Simulation summary

Task: estimate the PBEsol result for the (11-20) facet of trigonal GdLaO3 (gadolinium lanthanum oxide) [P3m1] (3.8 Å film).
Answer: largest on-site spin moment 6.768 μ_B

Task: estimate the LDA result for a substitutional Sn impurity at the vanadium site (Sn_V) in tetragonal VLaO4 [I41/amd] (1 in 6).
Answer: largest on-site spin moment 0.142 μ_B